At the PBE0@PBE level, monoclinic In2GeHfO7 in Cm shows a calculated E_g of 4.73 eV.
According to MS2, cubic PbGe in F-43m (cell parameters taken from PbSn) (remark: without LO-TO splitting) has a top zone-centre optical mode of 137 cm⁻¹.
According to MS2, antiperovskite La3AlN (remark: doubtful: it includes the strain energy of another functional's geometry) has an E_f of -0.82 eV/atom.
According to PET-OMat-S+D3(BJ) (machine-learned potential), an ultrathin sheet of Bi2Te2Se (ε_biax = +2% in plane) (remark: without LO-TO splitting) has a top zone-centre optical mode of 155 cm⁻¹.
At the rev-vdW-DF2 level, monoclinic BiMnS3 in C2/m shows an average volume per atom of 21.6 Å³ per atom.
At the HSE06@PBE level, a sheet of Bi2Sb4Se6Te3 shows a calculated E_g^dir of 1.492 eV.
At the PET-MAD-S 1.6 (machine-learned potential) level, Al5GaP6 in P31m (-0.8% biaxial strain in the (0001) plane) shows a softest optical mode frequency at q = 0 (negative if unstable) of 104.4 cm⁻¹.
At the GW (G0W0 from PBE) level, In2AuCl3 in P-3m1 (at 3 GPa) shows a calculated E_g of 1.49 eV.